beta-Si3N4, (0001)-oriented surface, 5.8 Å film
functional: r2SCAN+D3(BJ)
γ_surf: 3.14 J/m²
lab value: Si3N4 (phase not stated): mean surface energy 1.8 J/m² (clean powder)

arsenopyrite-type RuSbTe in P21/c, (001) surface, 9.1 Å film
functional: LDA
remark: doubtful: it includes the strain energy of another functional's geometry
γ_surf: 1.06 J/m²

CsCl-type SiRu in Pm-3m, (110)-oriented surface, 6.2 Å film
functional: r²SCAN
γ_surf: 1.77 J/m²

perovskite YCrO3, (001)-oriented surface, 10.4 Å film
functional: LDA
remark: not the ground state; doubtful: it includes the strain energy of another functional's geometry
γ_surf: 1.95 J/m²